N2_i molecule in a-In-Ga-Zn-O at an In:Ga:Zn atomic ratio of 2:1:1, charge 0, as an N2 molecule, with N bonded to no metal, and N bonded to Zn at 2.43 Å; r2SCAN (remark: a learned potential made the glass); N-N bond length 1.095 Å; highest harmonic wavenumber of the defect's atoms, with the host held 2383 cm-1; mean Bader charge of that N -0.04 e
anatase TiO2 with 4 In for Ti and 4 Ta for Ti in 8 formula units, lowest arrangement found, stress-free, space group P2/c, the ideal anatase cell's axes a ≤ b; LDA (remark: the same calculation in PBEsol on the r2SCAN+rVV10 structure missed its lab check); optical permittivity along a 4.37; optical permittivity along b 4.37; optical permittivity along c 4.39
dissociation of adsorbed SiCl(CH3)3 into adsorbed Si(CH3)3 and Cl on Cu(111); harmonic transition-state theory on rev-vdW-DF2 (remark: this method missed its lab check on barriers); log10 of the forward rate constant in s⁻¹ (200 °C) 1.5; log10 of the forward rate constant in s⁻¹ (300 °C) 3.3; log10 of the forward rate constant in s⁻¹ (400 °C) 4.6; log10 of the backward rate constant in s⁻¹ (300 °C, per site at unit coverages) 2.6; log10 of the reaction probability per collision from the gas (300 °C) -8.8
InGaZnO4 (amorphous), O atom (bonded to 1 In, 1 Ga and 2 Zn; 3.80 Å from the defect) at interstitial H (charge -1; as a hydroxyl; nearest metals Zn at 2.4 Å, Ga at 2.5 Å, Ga at 2.7 Å, Zn at 2.9 Å and Zn at 2.9 Å); r2SCAN (remark: not checked against measurements; a learned potential made the glass; it may ionize in a larger cell; metals trap two of the electrons, and in HSE06 such forms are almost never as stable as charge +1; without the cell's charged background, about 0.2 eV higher per unit of positive charge; with the core hole its sign may differ); initial-state O 1s binding-energy shift (relative to its element's mean in the defect-free film) -0.06 eV; initial-state O 1s binding-energy shift (relative to the same atom without the defect) 0.03 eV
VSi2 in P6222, γ-line for a rigid shift of 1/3[2-1-10] on the (01-10) plane, cut between adjacent atomic planes with a spacing of 0.64 Å; r2SCAN; slip vector length 4.529 Å
aqueous cleavage of the Si-Si bond of Si(AsH2)(SiH3)(OH)-SiH3 (a cluster model of silicon with arsenic) by F⁻, with 3 extra explicit water molecules and 1 M etchant, via an associative route; B3LYP-D4/C-PCM (remark: this method missed its lab check); Gibbs energy rise at 25 °C (between the two points that set ωB97M-V's barrier) 90.1 kJ/mol
gas-phase dissociation ZrCl3(OPh)⁺ → ZrCl3⁺ + OPh; ωB97M-V//ωB97X-D3(BJ) (remark: not checked against measurements); dissociation energy at 0 K 3.61 eV
benzotriazole adsorbed on Si(111), with one H on each top Si atom, molecular adsorption, coverage 0.87 nm⁻²; r2SCAN+rVV10; shortest nonbonded distance from adsorbate C to surface H 2.67 Å
RhSi in Pnma, (102) surface, outer planes as cut: Rh/Si/RhSi/Si at depths of 0.0/0.6/0.9/1.3 Å, axes: 5.6 × 3.1 × 6.4 Å; rev-vdW-DF2 (remark: not checked against measurements); work function 4.99 eV
LiNbO3 in R3c, LiNbO3 structure, sheared on the (0001) plane in the [1-100] direction, all other stresses zero; r2SCAN (remark: not checked against measurements); engineering shear strain at the peak stress 15.8 %
the gas-phase dissociative electron attachment e⁻ + Sn(hmds)2 → Sn(hmds) + hmds⁻, hmds: bis(trimethylsilyl)amido; ωB97M-V//ωB97X-D3(BJ) (remark: not checked against measurements); thermochemical threshold energy at 0 K 0.79 eV
zinc-blende InP in F-43m, S on P's site, charge +1, no free-carrier scattering, 1e20 defects/cm³, 300 K, relaxation-time approximation; HSE06 (partly with r2SCAN force constants) + T-matrix and Boltzmann transport (remark: the same calculation in r2SCAN missed its lab check on dopants that give free carriers; the defect's scattering is probably a little low); phonon frequency (below which 50% of the heat is carried) 1.4 THz; phonon mean free path (below which 50% of the heat is carried) 570 nm
an O vacancy with 2 N in place of 2 O beside it near the interface of amorphous HfO2 on amorphous In2O3, 1.3 Å into the amorphous In2O3 from interface 1; r2SCAN (remark: one site in one model; a metastable level in HSE06; the glass itself may hold the carrier; the same calculation in HSE06 missed its lab check); transition level above valence band of amorphous In2O3 (+1/0) 0.98 eV
third intermediate in the aqueous cleavage of the Si-C bond of Si(OH)3-CH2SiH3 (a cluster model of SiC or SiCO) by H3PO4, 3 further explicit waters, etchant at 1 mol/L, dissociative path; at this point: with the bond broken and nothing in its place; B3LYP-D4/C-PCM; Si-C distance (bond to the leaving group) 4.034 Å
the reaction Ni(Me-amd)2* → Ni(Me-amd)* + Me-amd* on Al/Ni-terminated NiAl(110), Me-amd: N,N'-dimethylacetamidinate; harmonic transition-state theory on r2SCAN+rVV10//rev-vdW-DF2 (remark: the same calculation in rev-vdW-DF2 missed its lab check on barriers; the saddle has no imaginary mode on a rigid slab); log10 of the forward rate constant in s⁻¹ (200 °C) 7.5; log10 of the forward rate constant in s⁻¹ (300 °C) 8.4; log10 of the forward rate constant in s⁻¹ (400 °C) 9.0; log10 of the backward rate constant in s⁻¹ (300 °C, per site at unit coverages) 8.0; log10 of the reaction probability per collision from the gas (300 °C) 0.0
m-ZrO2, Os substitutional on Zr (Os_{Zr}), total spin moment of 2 μB in the 0 charge state and 1 μB in the -1 charge state; HSE06 (remark: such barriers missed their lab check, and real ones can be far lower); classical capture barrier from the configuration-coordinate curves (electron capture at charge 0) 0.26 eV; Marcus capture barrier (electron capture at charge 0) 0.24 eV
O at the asymmetric 35.4° grain boundary (1 -4 1)/(-11 -4 5) (Σ27) in bcc Mo, lowest configuration found in the search, areal density 1.58 solute atoms/nm²; PBEsol (remark: not checked against measurements; the solute changed the boundary's structure); segregation energy from its most stable site in bulk Mo (negative if bound) (mean per solute atom) -2.60 eV
clean (110) surface of tungsten, reaction C2H5S* → C2H5* + S* at a full inhibitor layer of diethyl sulfide (bound by Et2S → C2H5S* + C2H5*; 2.7 per nm²), 1.48 nm² periodic slab model; r2SCAN+rVV10; S-C distance at the transition state (a bond that the reaction breaks) 2.21 Å; lower bound on the transition state's imaginary frequency 356 cm-1; zero-point correction to the activation barrier -0.08 eV
amorphous In-Ga-Zn oxide (In:Ga:Zn = 1:3:2), In atom (bonded to 5 O; 3.31 Å from the defect) at interstitial H (charge -1; as a hydroxyl; nearest metals Zn at 2.6 Å, Ga at 2.6 Å, Ga at 2.7 Å, In at 3.3 Å and In at 3.3 Å); LAK on r2SCAN geometries (remark: such values missed their lab check, which had only other elements; a learned potential made the glass; metals trap two of the electrons, and in HSE06 such forms are almost never as stable as charge +1); quadrupole coupling C_Q of ¹¹⁵In 283 MHz
amorphous SiO2 with 4.1 OH per nm², reaction O-H* + (O)2Zr(C5H5)(NMe2)* → (O)3Zr(C5H5)* + HNMe2 (later ligand exchange; following O-H* + ZrCp(NMe2)3 → O-Zr(C5H5)(NMe2)2* + HNMe2 and then O-H* + O-Zr(C5H5)(NMe2)2* → (O)2Zr(C5H5)(NMe2)* + HNMe2; the grafted Zr is bonded to two O of the surface), 1.45 nm² cell; transition-state theory on HSE06-D3(BJ)//r2SCAN+rVV10 (remark: r2SCAN+rVV10 missed its lab check on barriers; may be largely strain; one patch of a glass that a learned potential made); log10 of the rate constant of crossing the barrier in s⁻¹ (100 °C) 10.6; log10 of the rate constant of crossing the barrier in s⁻¹ (200 °C) 11.0; log10 of the rate constant of crossing the barrier in s⁻¹ (300 °C) 11.3; log10 of the rate constant of crossing the barrier in s⁻¹ (400 °C) 11.5
the aqueous cleavage of the Si-N bond of Si(NH2)3-NHSi(CH3)3 (a cluster model of SiCN) by OH⁻, 3 further explicit waters, etchant at 1 mol/L, associative path; ωB97M-V/C-PCM//B3LYP-D4 (remark: this method missed its lab check; the change with temperature is unreliable; ωB97M-V's Si-N barriers are far below those from measured etch rates); log10 of the Eyring rate per bond in s⁻¹ (80 °C, 1 mol/L of etchant) -1.1
gaseous Cu(OH)(Me-amd), name: (N,N'-dimethylacetamidinato)(hydroxo)copper; PBE0-D3(BJ)//ωB97X-D3(BJ) (remark: not checked against measurements; the double hybrid and the other functionals disagree); vertical electron affinity 0.78 eV; adiabatic electron affinity (the anion is rearranged) 1.91 eV
gas-phase reaction InCl2I → InCl2 + I; a collision-limit estimate on r2SCAN-D4//PBE0-D3(BJ) (remark: not checked against measurements); log10 of an upper bound on the high-pressure rate constant in s⁻¹ (200 °C) -10.6; log10 of an upper bound on the high-pressure rate constant in s⁻¹ (300 °C) -5.8; log10 of an upper bound on the high-pressure rate constant in s⁻¹ (400 °C) -2.5
the reaction SiHOH* → OH* + SiH* on Si-terminated hexagonal MoSi2(10-11); rev-vdW-DF2; O-Si distance in the transition state (breaking bond) 2.21 Å; magnitude of the transition state's imaginary frequency (rigid slab) 139 cm-1; net Bader charge on the adsorbate in the transition state -0.57 e; zero-point correction to the forward barrier -0.03 eV